| crystal | case | theory | remark | ¹³⁹La isotropic hyperfine coupling constant [MHz] | lanthanum-139 axial hyperfine parameter b (with A∥ = a + 2b) [MHz] |
|---|---|---|---|---|---|
| hexagonal La2O3 | hafnium atom occupying a lanthanum lattice site adjacent to a fluorine atom occupying an oxygen lattice site, charge -1, spin 1/2, on the O site with 6 La at a mean 2.73 Å, about C1 symmetry, nucleus: La with 7 O at 2.39 to 2.99 Å, 3.75 Å from the atom with the most spin | r2SCAN on HSE06 geometries | the cell is far too small for this state; the isotropic part lacks core polarization | 28.6 | 8.73 |